{"compound": "Cd2Zn3S2Se3(100) slab", "space_group": "Imm2, No. 44", "system": "6.0 Å film", "method": "LDA", "remark": "doubtful: it includes the strain energy of another functional's geometry", "surface energy per unit area [J/m²]": 0.53}
{"compound": "Sc2HfIr3(110) slab", "space_group": "P4/mmm, No. 123", "system": "8.8 Å film", "method": "PET-MAD-S 1.6 (machine-learned potential)", "surface energy per unit area [J/m²]": 2.04}